Simulation summary

sinoite (disilicon dinitride oxide), neutral oxygen interstitial, 30-atom cell, from the pure elements by GGA-PBEsol -> energy of formation 1.33 eV